First-principles data

crystal  space group  method  result
tetragonal SrLa4In5  P4/mmm, #123  r2SCAN meta-GGA  average net Bader charge per Sr atom 1.28 e; average net Bader charge per La atom 1.20 e; average net Bader charge per In atom -1.22 e
shandite-type Rh3Tl2S2  -  r2SCAN meta-GGA  average net Bader charge per Rh atom 0.02 e; average net Bader charge per Tl atom 0.52 e; average net Bader charge per S atom -0.56 e
Ca8RhPd2  Cm  r2SCAN meta-GGA  average net Bader charge per Ca atom 1.09 e; average net Bader charge per Rh atom -3.06 e; average net Bader charge per Pd atom -2.82 e
monoclinic AuSc4Se3  P2/c, #13  r2SCAN meta-GGA  average net Bader charge per Au atom -2.04 e; average net Bader charge per Sc atom 1.63 e; average net Bader charge per Se atom -1.49 e
Hf2Ta4C3P3  C2/c  r2SCAN meta-GGA  average net Bader charge per Hf atom 1.85 e; average net Bader charge per Ta atom 1.68 e; average net Bader charge per C atom -2.04 e; average net Bader charge per P atom -1.43 e
tetragonal VPt2Ag  P4/mmm, #123  r2SCAN meta-GGA  average net Bader charge per V atom 1.28 e; average net Bader charge per Pt atom -0.72 e; average net Bader charge per Ag atom 0.16 e
cubic MgZr6In  Pm-3, #200  r2SCAN meta-GGA  average net Bader charge per Mg atom 1.39 e; average net Bader charge per Zr atom 0.04 e; average net Bader charge per In atom -1.62 e
tetragonal La4Sb2Te  I-42d, #122  r²SCAN+rVV10  average net Bader charge per La atom 1.27 e; average net Bader charge per Sb atom -1.79 e; average net Bader charge per Te atom -1.52 e
orthorhombic SrIn4Ga2  Cmmm, #65  r2SCAN meta-GGA  average net Bader charge per Sr atom 1.40 e; average net Bader charge per In atom -0.08 e; average net Bader charge per Ga atom -0.55 e
Fe5Rh4Ir  P4/mmm  r2SCAN meta-GGA  average net Bader charge per Fe atom 0.71 e; average net Bader charge per Rh atom -0.66 e; average net Bader charge per Ir atom -0.90 e
cubic Au2TiIn  Fm-3m, #225  r2SCAN meta-GGA  average net Bader charge per Au atom -1.06 e; average net Bader charge per Ti atom 1.49 e; average net Bader charge per In atom 0.64 e
C10H6F4I2N2S  P-1  r²SCAN+rVV10  average net Bader charge per C atom 0.41 e; average net Bader charge per H atom 0.16 e; average net Bader charge per N atom -1.32 e; average net Bader charge per S atom -0.12 e; average net Bader charge per I atom 0.23 e; average net Bader charge per F atom -0.68 e